KMgCoFe3O8 [P3] by hybrid DFT (HSE06) => cell volume per atom 13 Å³ per atom